Computed values

Calculations on a Hf atom (bonded to 1 H at 1.83 Å and 6 O at 2.05 to 2.38 Å; bonded to the added H; 0.1 Å into the amorphous SiO2 from the interface) at interstitial H (charge -1; 1.8 Å into the amorphous SiO2 from the interface) in a stack of non-crystalline HfO2 layer over a non-crystalline SiO2 underlayer with DFT-HSE06 (remark: one small model of the interface) yield an IAO partial charge on Hf in the ground state of 1.47 e.

Calculations on an O atom (bonded to 1 In and 3 Zn; 2.70 Å from the defect) at interstitial H (charge +1; as a hydroxyl; nearest metals Zn at 2.4 Å, Zn at 2.4 Å, Zn at 2.5 Å, In at 2.7 Å and Zn at 2.7 Å) in amorphous In-Zn-O with In:Zn = 1:5 with HSE06 on r2SCAN geometries (remark: such values missed their lab check; a learned potential made the glass) yield an electric quadrupole coupling constant C_Q of the O-17 nucleus of -2.51 MHz.

With r2SCAN on r2SCAN+rVV10 geometries, we obtain for one Ne atom in amorphous phase of LaAlO3 (at one cell's bottleneck, in a ring of 2 Al, 2 La and 4 O atoms, centred 1.35 Å from the nearest atom of the undisturbed glass, closest contact Ne to O 2.32 Å) (remark: not checked against measurements; a learned potential made the glass; bonds of the glass change; the top is approximate, as no saddle converged) a permeation energy barrier ΔE_perm (top of the easiest pathway through the glass, with the free gas as zero) of 2.08 eV and a diffusion barrier (highest point on the lowest-barrier path through the glass, relative to the lowest-energy site) of 1.68 eV.

With rev-vdW-DF2//r2SCAN+rVV10, we obtain for the etch step SOCl2(g) → Cl (on 4 Sr) + SOCl (on 1 O and 3 Sr), with the surface's Ti-O, Sr-O, Sr-O and Sr-O parted (SOCl2 breaking its S-Cl bond) on bare (001) face of tetragonal-phase SrTiO3, terminated by a SrO plane (lateral cell area of 1.21 nm²) (remark: not checked against measurements; a higher saddle may lie on the way; a lower path may exist; the path starts from an adduct; the saddle covers only a later part of the step; the saddle covers only part of the step; the saddle may be that of another motion) an Ea,rev of 0.98 eV.

With DFT-r2SCAN, we obtain for an O atom (bonded to 2 In and 2 Ga; 2.99 Å from the defect) at interstitial H (charge -1; as H on metal; nearest metals Ga at 1.8 Å, In at 1.9 Å, Ga at 2.5 Å, Ga at 2.9 Å and Ga at 3.1 Å) in amorphous In-Ga-O with In:Ga = 2:1 (remark: not checked against measurements; a learned potential made the glass; usually not the lowest form at this charge; without the cell's charged background, about 0.2 eV higher per unit of positive charge; with the core hole its sign may differ) an initial-state ΔBE(O 1s) vs. the O mean in the defect-free film of -0.43 eV and an initial-state contribution to the O 1s binding energy shift, referenced to the same atom with no defect present of -0.22 eV.

Calculations on Al3Ni2 (#164) (D513, (11-20) plane sheared toward [0001], other stresses relaxed) with DFT-r2SCAN (remark: this method missed its lab check; the indices depend on the axes' setting, which may be turned 180° about c from the usual one) yield an ideal shear strength (first maximum of the true stress) of 14.4 GPa and a theoretical strength as a fraction of the shear modulus (τth/μ) of 0.139.

With one-shot HSE06 on r2SCAN+rVV10 orbitals and geometries, we obtain for a vacuum-separated ZrO2 (210) slab containing 12 cation planes and constructed from the antipolar orthorhombic structure (space group Pbca) (indices in the a, b, c = 10.1, 5.3, 5.1 Å setting, adsorbate-free) (remark: this method missed its lab check; the k-mesh can miss a band edge) a mean bulk-based ionization potential (IP) of the top and bottom surfaces of 7.01 eV.

With HSE06 on r2SCAN geometries, we obtain for a Zn atom (bonded to 4 O; 3.13 Å from the defect) at an O vacancy holding one H (charge +1; as H on metal; the missing O was bonded to 4 Zn; nearest metals Zn at 1.8 Å, Zn at 1.8 Å, Zn at 2.0 Å, Zn at 2.4 Å and Zn at 3.1 Å) in amorphous In-Zn oxide (In:Zn = 1:2) (remark: such values missed their lab check; a learned potential made the glass) a ⁶⁷Zn C_Q of 15.2 MHz.

With PBEsol on HSE06 geometries, we obtain for the complex formed by a substitutional O impurity at the N site and a substitutional Al impurity at the B site in h-BN (at the measured lattice, charge 0, spin 1/2, about Cs symmetry, nucleus: B with 3 N at 1.44 to 1.45 Å, 2.51 Å from the atom with the most spin, mean of 2 alike) an a_iso(¹¹B) of -0.86 MHz, a ¹¹B anisotropic hyperfine constant b (A∥ = a + 2b) of -0.82 MHz, a ¹¹B quadrupolar coupling constant CQ of 3.36 MHz and an atomic spin population (Voronoi partitioning) of 0.015 electrons.

Calculations on randomly distributed substitutional W on Al sites in AlNi (#221) (12% of Al sites, equivalent to 6.1 per 100 total lattice sites, no thermal vibrations, isotropic average) with PBEsol + Kubo-Greenwood yield a residual resistivity ρ0 of 86.1 μΩ-cm and a residual resistivity per unit defect concentration of 14 μΩ cm per % of sites.

Calculations on the removal of one surface atom as GeCl(g) on Ge(100)-(2×1), with one OH and one H on each dimer, and every OH on the same side of the row, after replacing 0.8 OH per nm² by Cl (1.28 nm² cell) with r2SCAN+rVV10 (remark: not checked against measurements; an upper bound) yield a removal energy of the most easily removed site found, with surface species providing any ligands of 5.04 eV.

Calculations on an O atom (bonded to 3 Zn; 3.03 Å from the defect) at an O vacancy holding one H (charge -1; as H on metal; the missing O was bonded to 2 In and 2 Zn; nearest metals Zn at 1.5 Å, In at 1.7 Å, Zn at 2.1 Å, In at 2.5 Å and In at 3.5 Å) in a-InGaZnO (In:Ga:Zn = 2:1:3) with DFT-r2SCAN (remark: not checked against measurements; a learned potential made the glass; it may ionize in a larger cell; metals trap two of the electrons, and in HSE06 such forms are almost never as stable as charge +1; without the cell's charged background, about 0.2 eV higher per unit of positive charge; with the core hole its sign may differ) yield an initial-state ΔBE(O 1s) vs. the O mean in the defect-free film of -0.82 eV and an initial-state contribution to the O 1s binding energy shift, referenced to the same atom with no defect present of -0.16 eV.